LiMgPd in Cmmm, no spin; DFT (r2SCAN); formation energy -0.47 eV per atom
MgPd2Ga2Sn in R3m; DFT-LDA; formation energy -0.47 eV per atom